DFT results

amorphous Al$_2$O$_3$ with 7.2 OH/nm², (tert-butyl)phosphine adsorbed, surface cell area 1.11 nm² by transition-state theory on optB88-vdW//r2SCAN+rVV10 (remark: not checked against measurements; one patch of a glass that a learned potential made; the slab has a lower form) → Arrhenius activation energy of molecular desorption (250 °C) 0.90 eV, log10 of the rate constant of molecular desorption in s⁻¹ (150 °C) 6.4, log10 of the rate constant of molecular desorption in s⁻¹ (250 °C) 8.5, log10 of the rate constant of molecular desorption in s⁻¹ (350 °C) 9.9, log10 of the rate constant of molecular desorption in s⁻¹ (450 °C) 10.8
amorphous SiO$_2$ with 4.1 OH/nm², W(CO)6 adsorbed, surface cell area 1.45 nm² by transition-state theory on r2SCAN+rVV10 (remark: not checked against measurements; one patch of a glass that a learned potential made; the slab has a lower form) → Arrhenius activation energy of molecular desorption (250 °C) 0.66 eV, log10 of the prefactor of molecular desorption in s⁻¹ (250 °C) 17.7, log10 of the rate constant of molecular desorption in s⁻¹ (150 °C) 9.9, log10 of the rate constant of molecular desorption in s⁻¹ (250 °C) 11.4, log10 of the rate constant of molecular desorption in s⁻¹ (350 °C) 12.4, log10 of the rate constant of molecular desorption in s⁻¹ (450 °C) 13.1
bare ruthenium(0001), (cyclopentadienyl)trimethoxohafnium adsorbed, surface cell area 1.01 nm² by transition-state theory on r2SCAN+rVV10 → Arrhenius activation energy of molecular desorption (250 °C) 2.95 eV, log10 of the prefactor of molecular desorption in s⁻¹ (250 °C) 22.9, log10 of the rate constant of molecular desorption in s⁻¹ (150 °C) -12.2, log10 of the rate constant of molecular desorption in s⁻¹ (250 °C) -5.5, log10 of the rate constant of molecular desorption in s⁻¹ (350 °C) -1.0, log10 of the rate constant of molecular desorption in s⁻¹ (450 °C) 2.3
amorphous Si3N4 with 4.3 NH2 and 4.3 NH per nm², bis(ethylcyclopentadienyl)ruthenium adsorbed on a full inhibitor layer of acetylacetone (enol) (bound by Hacac + NH2* → C5H7O2* + NH3; 3.4 per nm²), less one molecule per cell,, 1.16 nm² cell by transition-state theory on HSE06-D3(BJ)//r2SCAN+rVV10 (remark: not checked against measurements; one patch of a glass that a learned potential made; the slab has a lower form; with estimated vibrations) → Arrhenius activation energy of molecular desorption (250 °C) 0.74 eV, log10 of the rate constant of molecular desorption in s⁻¹ (150 °C) 9.5, log10 of the rate constant of molecular desorption in s⁻¹ (250 °C) 11.2, log10 of the rate constant of molecular desorption in s⁻¹ (350 °C) 12.3
amorphous HfO$_2$ with 6.7 OH/nm², dichlorobis(cyclopentadienyl)hafnium adsorbed on a full inhibitor layer of aniline (bound by aniline + OH* → C6H6N* + H2O; 4.2 per nm²), surface cell area 1.19 nm² by transition-state theory on rev-vdW-DF2//r2SCAN+rVV10 (remark: not checked against measurements; one patch of a glass that a learned potential made; with estimated vibrations) → Arrhenius activation energy of molecular desorption (250 °C) 0.52 eV, log10 of the rate constant of molecular desorption in s⁻¹ (150 °C) 11.5, log10 of the rate constant of molecular desorption in s⁻¹ (250 °C) 12.7
bare tungsten(110), tetrakis(tert-butoxo)hafnium adsorbed on a full inhibitor layer of pyridine (bound by pyridine → C5H4N* + ½ H2; 4.7 per nm²), less one molecule per cell,, surface cell area 1.48 nm² by transition-state theory on optB88-vdW//r2SCAN+rVV10 (remark: not checked against measurements; with estimated vibrations) → Arrhenius activation energy of molecular desorption (250 °C) 1.25 eV, log10 of the rate constant of molecular desorption in s⁻¹ (150 °C) 5.9, log10 of the rate constant of molecular desorption in s⁻¹ (250 °C) 8.8, log10 of the rate constant of molecular desorption in s⁻¹ (350 °C) 10.7
bare molybdenum(110), MoOCl4 adsorbed on a full inhibitor layer of acetic acid (bound by AcOH → C2H3O* + O* + ½ H2; 3.9 per nm²), surface cell area 1.54 nm² by transition-state theory on optB88-vdW//r2SCAN+rVV10 (remark: not checked against measurements; with estimated vibrations) → Arrhenius activation energy of molecular desorption (400 °C) 1.68 eV, log10 of the rate constant of molecular desorption in s⁻¹ (250 °C) 1.3, log10 of the rate constant of molecular desorption in s⁻¹ (400 °C) 5.0, log10 of the rate constant of molecular desorption in s⁻¹ (550 °C) 7.3